Simulation summary

compound	system	theory	remark	forward activation barrier starting from the adsorbed reactant [eV]	transition-state energy relative to the adsorbed products [eV]	highest overall barrier between any state and a later state, with the desorption step counted [eV]
non-crystalline SiO2 with 4.1 F atoms per square nanometre	etch step (*O)SiF3 + Cl(g) → *O• + SiClF3(g) (Cl• breaking the last Si-O back bond, from the Si side; once the site has reacted with 1 HF), site with one Si atom initially bonded to three F (1.56, 1.56, 1.57 Å) and one O (1.60 Å), 1.45 nm² surface cell	rev-vdW-DF2//r2SCAN+rVV10	r2SCAN+rVV10 missed its lab check on barriers; one patch of a glass that a learned potential made; one site of one small amorphous model; semilocal DFT tends to lower or remove radicals' barriers; the surface is metastable, as it has a lower form	0.94	0.00	1.38